Simulation summary

When the reaction Al(C2H5)2Br* → Al(C2H5)Br* + C2H5* on Al-terminated Al3Ti(110) is calculated with optB88-vdW//rev-vdW-DF2 (remark: the same calculation in rev-vdW-DF2 missed its lab check; no saddle, as the path falls straight to the products; a reactant or product has no intact minimum), the top of the proposed energy profile, with the gas-phase reactant as the zero of energy is -1.42 eV.
We ran rev-vdW-DF2 on the surface reaction Al(C$_2$H$_5$)$_3$(a) → Al(C$_2$H$_5$)$_2$(a) + C$_2$H$_5$(a) on Al-terminated RuAl(100) with Ru preadsorbed at 22.3 atoms nm⁻² (supercell area of 1.07 nm²) (remark: this method missed its lab check on clean surfaces' barriers; the program warned about an electronic state; the layer is metastable; no saddle, as the path falls straight to the products; a reactant or product has no intact minimum; further bonds break past the saddle) and found that its top of the proposed energy profile, with the gas-phase reactant as the zero of energy is -4.32 eV.
When the reaction I2* → 2 I* on Ru/Si-terminated CsCl-type RuSi(110) is calculated with RPBE//rev-vdW-DF2 (remark: no saddle, as the path falls straight to the products; a reactant or product has no intact minimum), the top of the proposed energy profile, with the gas-phase reactant as the zero of energy is -1.09 eV.
We ran r²SCAN+rVV10//rev-vdW-DF2 on the reaction HI* → H* + I* on Hf/N-terminated HfN(100) (remark: the same calculation in rev-vdW-DF2 missed its lab check; probably too high; no saddle, as the path falls straight to the products; a reactant or product has no intact minimum) and found that its top of the proposed energy profile, with the gas-phase reactant as the zero of energy is -0.73 eV.
We ran r²SCAN+rVV10//rev-vdW-DF2 on the decomposition of surface-bound HCOOH to surface-bound CHOH and O on Mo(110) with 10.7 coadsorbed F atoms per nm² (supercell area of 1.12 nm²) (remark: the same calculation in rev-vdW-DF2 missed its lab check on clean surfaces' barriers; the layer has a lower arrangement that the search missed; the layer rearranges into a higher form than its reference, and a lower one may exist; the barrier may be far too high, as the top wasn't joined to the reactant; any barrier to entering the layer is left out; no saddle, as the path falls straight to the products) and found that its top of the proposed energy profile, with the gas-phase reactant as the zero of energy is -1.16 eV.
We ran r²SCAN+rVV10//rev-vdW-DF2 on the reaction SiH2Cl2* → SiHCl2* + H* on Co(0001) (remark: the same calculation in rev-vdW-DF2 missed its lab check; it probably has a faster way to split; no saddle was found on the path; a reactant or product has no intact minimum; further bonds break past the saddle) and found that its top of the proposed energy profile, with the gas-phase reactant as the zero of energy is -0.40 eV.
We ran RPBE//rev-vdW-DF2 on the reaction SiH2F2* → SiHF2* + H* on Ir(111) (remark: it probably has a faster way to split; no saddle, as the path falls straight to the products; a reactant or product has no intact minimum) and found that its top of the proposed energy profile, with the gas-phase reactant as the zero of energy is -0.61 eV.
When the reaction Cu(hfac)2* → Cu(hfac)* + hfac* on Al-terminated θ-CuAl2(001) precovered with 0.5 hfac per nm² (1.83 nm² cell, hfac: hexafluoroacetylacetonate) is calculated with optB88-vdW//rev-vdW-DF2 (remark: the same calculation in rev-vdW-DF2 missed its lab check on clean surfaces' barriers; the surface itself rearranges; no saddle was found on the path; the top lies below the separated reactants or products), the top of the proposed energy profile, with the gas-phase reactant as the zero of energy is -6.31 eV and the E$_{top}$ − E$_{top}$(clean surface) for the proposed reaction path, both vs. gas phase is -0.01 eV.
When the reaction O2* → 2 O* on Ru(0001) precovered with 5.9 O per nm² (1.02 nm² cell) is calculated with rev-vdW-DF2 (remark: this method missed its lab check on clean surfaces' barriers; any barrier to entering the layer is left out; no saddle, as the path falls straight to the products; the top lies below the separated reactants or products), the top of the proposed energy profile, with the gas-phase reactant as the zero of energy is -1.99 eV.
When the transfer of one N(CH$_3$)$_2$ group from adsorbed Mo(N(CH$_3$)$_2$)4 to the Si-terminated Mo$_3$Si(110) surface to leave adsorbed Mo(N(CH$_3$)$_2$)3 is calculated with optB88-vdW//rev-vdW-DF2 (remark: the same calculation in rev-vdW-DF2 missed its lab check; no saddle was found on the path), the top of the proposed energy profile, with the gas-phase reactant as the zero of energy is -1.15 eV.
We ran RPBE//rev-vdW-DF2 on the reaction O2* → 2 O* on N-terminated ε-TaN(10-11) (remark: probably too high; it probably has a faster way to split; no saddle, as the path falls straight to the products; a reactant or product has no intact minimum) and found that its top of the proposed energy profile, with the gas-phase reactant as the zero of energy is -3.96 eV.
We ran r²SCAN+rVV10//rev-vdW-DF2 on decomposition of adsorbed Al(CH$_3$)$_2$F to adsorbed Al(CH$_3$)F and adsorbed CH$_3$ on the W(110) surface (remark: the same calculation in rev-vdW-DF2 missed its lab check; no saddle, as the path falls straight to the products; the top lies below the separated reactants or products) and found that its top of the proposed energy profile, with the gas-phase reactant as the zero of energy is -2.41 eV.